Computed values

We ran RPA (GPAW) on oxygen on -1.3%-strained Pd_ML/Ru(0001) and found that its adsorption energy E_ads of O at 1/4 monolayer is -0.84 eV.
When the oxidative addition of the H3Si–SiH3 bond to C(OH)2 is calculated with CCSD(T) (Psi4, basis: cc-pV(T+d)Z), the ΔE‡ for insertion is 70.90 kJ/mol.
We ran HSE06 (VASP) on the O2/Pt(111) system at 1/4 ML O precoverage and +2% applied strain and found that its activation energy for O2 dissociation is 0.97 eV, its O2 dissociative adsorption energy E_ads is -1.30 eV and its work function before O2 adsorption is 6.16 eV.
When a (11-23) grain boundary in Ru with its roomy atom taken out and O for its tight atom is calculated with r2SCAN, the per-defect segregation energy is -1.26 eV, the grain-boundary energy γGB is 2.03 J/m^2 and the GB excess volume is 0.781 Å.
We ran LDA (SIESTA, on a learned potential's structure, single-ζ) on a Σ5(210) grain boundary in Cu with C in hole 1 and found that its specific resistance AR is 0.636 fΩ m².
We ran r2SCAN on the S-doped a-Ti0.62(Si,Ge)0.38/Si0.5Ge0.5 contact stack (sample 4, dopant substituted for Ge at site 6 of the amorphous film, local environment of 7 Ti and 2 Si) and found that its added volume ΔV from the dopant is -2.17 Å³, its energy remaining after the dopant is removed is 0.00056 eV and its absolute residual volume change after dopant removal is 0.049 Å³.
When sulfur diffusing by the O-Si⁴⁺-O route where SiO2 meets the Si(001) substrate (interface model A, around site 21, Si-O-Si bridging angles 144° and 139°) is calculated with HSE06, the migration energy is 1.12 eV.
We ran the mean of r2SCAN and BEEF-vdW on oxygen on Nb(110), after 10 L of O2 at 450 K and found that its differential adsorption energy ΔE_diff of the last O adatoms is -4.47 eV and its ⟨E_ads(O)⟩ is -4.69 eV.
We ran r2SCAN on the Ga-doped a-Ti0.50(Si,Ge)0.50/Si0.5Ge0.5 contact (wide sample 3, dopant on Si site 1 in plane 3, coordination: 1 Ge + 3 Si) and found that its added volume ΔV from the dopant is 0.959 Å³, its energy remaining after the dopant is removed is 0.00014 eV and its absolute residual volume change after dopant removal is 0.058 Å³.
We ran kinetic Monte Carlo on r2SCAN (VASP) on chemisorbed oxygen on Zr(0001) dosed at 450 K with 34.5 L of O2 and found that its O_ads coverage is 0.51 ML.
When a (10-13) GB in Ru with C and O interstitials at sites 1 and 2 respectively is calculated with r2SCAN, the per-defect segregation energy is -0.85 eV, the grain-boundary energy γGB is -0.42 J/m^2 and the GB excess volume is 0.726 Å.
When C hopping along O-Hf(for Si⁴⁺)-NH(for O) at a Si(110)/SiO2 interface, model A (around 10: Si-O-Si 131° and 138°) is calculated with PET-MAD (a learned potential), the total-energy change for the migration step is -1.60 eV.
When the second structure of the Σ = 17 (530) boundary in molybdenum with its spacious and compact atomic sites both vacant is calculated with r2SCAN, the per-defect segregation energy is -3.16 eV, the grain-boundary energy γGB is 2.07 J/m^2, the GB excess volume is 0.222 Å and the specific resistance AR is 0.827 fΩ m².
We ran RPA (VASP) on O/Re(0001) (ε = +5%) and found that its differential O chemisorption energy (1/2 → 1 ML) is -3.38 eV.
We ran r2SCAN (VASP, relaxed) on P for Si in plane 1 (site 1, with 2 Pt and 2 Si as neighbours) at a contact of amorphous Pt0.50Si0.50 on Si, sample 2 and found that its ΔE_seg (bulk reference) is -0.82 eV, its change in electron Schottky barrier height is -0.136 eV and its added volume ΔV from the dopant is 0.965 Å³.
When As migration along Se-Si¹⁺-O with Se on the Si⁰ site at the Si(110)/SiO2 interface under -1.2% strain (model A, entry 27, Si-Si bond length 2.33 Å, Si-O-Si angle 143°) is calculated with r2SCAN (CP2K, relaxed, arrangements: 3, force limit: 0.015, spin orbit: False), the migration energy is 1.98 eV.
We ran HSE06 (CP2K, on relaxed structures, arrangements: 3, mesh: 1) on a single silicon diffusion step across the O–Ir–O unit, with Ir in place of Si(IV), at the SiO2-on-Si(110) boundary (structural model D, around site 29, 158° and 144° Si–O–Si bridges) and found that its total-energy change for the migration step is -0.970 eV.
When Si migration along O-Si⁴⁺-O at the Si(110)/SiO2 interface under -0.1% strain (model A, around site 8, Si-O-Si angles 129° and 153°) is calculated with r2SCAN (VASP, relaxed, arrangements: 3), the form. energy w.r.t. the atom in c-Si is 3.75 eV.
We ran r2SCAN (our DFT code, on a learned potential's structure, cutoff ev: 550, lead ang: 30, mesh ang: 32, transmission mesh ang: 130) on Cu Σ7(123) GB + O_Cu (roomy site) + vacancy (tight site) and found that its specific resistance AR is 0.736 fΩ m².
When a Σ11(332) CSL boundary in W decorated with P in interstice 2 and N in interstice 3 is calculated with LDA (CP2K, on a learned potential's structure), the specific resistance AR is 1.723 fΩ m².
We ran a tunnelling model on HSE06+SOC on P for Si in plane 4 (site 2, with 4 Si as neighbours) at a contact of amorphous Co0.50Si0.50 on Si, sample 1 and found that its log₁₀[ρc/(Ω cm²)] is -9.27.
When P replacing Si in atomic layer 5 of the interface between amorphous Ti0.50(Si,Ge)0.50 and Si0.5Ge0.5 (site 3, coordinated to 4 Si, wide sample 4) is calculated with r2SCAN (our DFT code, on VASP's structure), the ΔE_seg (bulk reference) is -0.48 eV and the change in electron Schottky barrier height is -0.323 eV.
We ran kinetic Monte Carlo on PET-MAD (a learned potential) on chemisorbed oxygen on V(110) dosed at 350 K with 3 L of O2 and found that its O_ads coverage is 0.54 ML.
We ran r2SCAN on In for Si in plane 4 (site 1, with 2 Ge and 2 Si as neighbours) at a contact of amorphous Ti0.62(Si,Ge)0.38 on Si0.5Ge0.5, sample 1 and found that its added volume ΔV from the dopant is 7.99 Å³, its energy remaining after the dopant is removed is 0.00044 eV and its absolute residual volume change after dopant removal is 0.019 Å³.